triclinic Cd4At7Cl (#1) / r2SCAN meta-GGA / heat of formation: -0.89 eV/atom
orthorhombic UNi3Pt2 (#44) / DFT (PBEsol) / heat of formation: -0.36 eV/atom
cubic LuCu6O8 (#225) / DFT (PBEsol) / heat of formation: -1.10 eV/atom
rhombohedral AgTlO2 (#166) / HSE06 hybrid DFT (remark: doubtful: it includes the strain energy of another functional's geometry) / heat of formation: -0.40 eV/atom
rhombohedral VSe2H (#160), ultrathin sheet, number of layers: 1 / vdW-DF3-opt1 / heat of formation: -0.56 eV/atom
hexagonal Ba2Zn2SiSn (#187) / r2SCAN+SOC (remark: doubtful: it includes the strain energy of another functional's geometry) / heat of formation: -0.53 eV/atom
Ca2Hf3O8 (C2/m) / N12 (remark: doubtful: it includes the strain energy of another functional's geometry) / heat of formation: -3.36 eV/atom
Hf2Fe2Cu (C2/c) / OFR2 (remark: doubtful: it includes the strain energy of another functional's geometry) / heat of formation: -0.09 eV/atom
tetragonal Fe2PdNi (#139) / HSE06 hybrid DFT (remark: doubtful: it includes the strain energy of another functional's geometry) / heat of formation: -0.22 eV/atom
orthorhombic Mg3PtPd (#63) / r2SCAN meta-GGA / heat of formation: -0.69 eV/atom
orthorhombic Rb2Mg2BiAs (#74) / HSE06 hybrid DFT / heat of formation: -0.65 eV/atom
hexagonal Ti6Ga2As (#189) / r2SCAN meta-GGA / heat of formation: -0.63 eV/atom
Sn6As2PSe6 (C2/m) / PET-MAD-S 1.6 (machine-learned potential) (remark: doubtful: it includes the strain energy of another functional's geometry) / heat of formation: -0.23 eV/atom
monoclinic Ga3AlP2NAs (#6) / HSE06 hybrid DFT (remark: doubtful: it includes the strain energy of another functional's geometry) / heat of formation: -0.39 eV/atom
monoclinic Sc4P2SeS (#15) / HSE06 hybrid DFT / heat of formation: -1.88 eV/atom
orthorhombic NbVMoSi2 (#65) / HSE06 hybrid DFT / heat of formation: -0.56 eV/atom
monoclinic Ba2EuCu6Al3 (#12) / PET-OMat-S (machine-learned potential) / heat of formation: -0.21 eV/atom
MoTlOI4 (C2), sheet, 1 layer / rVV10 (remark: not the ground state) / heat of formation: -0.92 eV/atom
tetragonal SrHfPd2 (#123) / r2SCAN meta-GGA / heat of formation: -0.64 eV/atom
InSb3S2Te4 (P1), sheet, 1 layer / HSE06+D3(BJ) (remark: doubtful: it includes the strain energy of another functional's geometry) / heat of formation: -0.08 eV/atom
AgCu4Al3 (P3m1) / SevenNet-0 (machine-learned potential) / heat of formation: 0.00 eV/atom
orthorhombic Ti2VTa3Ge3 (#38) / rSCAN (remark: doubtful: it includes the strain energy of another functional's geometry) / heat of formation: -0.46 eV/atom
rhombohedral Ga2B5N6P (#160) / DFT (PBEsol) / heat of formation: -0.54 eV/atom
monoclinic Ca2WO3F4 (#9) / r2SCAN meta-GGA (remark: doubtful: it includes the strain energy of another functional's geometry) / heat of formation: -3.33 eV/atom